Computed values

1. β-trisilicon tetranitride, iron dopant on a silicon site, charge -2, spin 2, about Cs symmetry, nucleus: N with 2 Si at 1.65 Å and 1 Fe at 1.95 Å, 1.95 Å from the atom with the most spin: PBEsol on HSE06 geometries isotropic ¹⁴N hfcc 3.02 MHz, nitrogen-14 anisotropic hyperfine parameter (A∥ − a)/2 0.68 MHz, ¹⁴N nuclear quadrupole coupling constant 1.03 MHz, net spin within the atom's Voronoi cell 0.114 electrons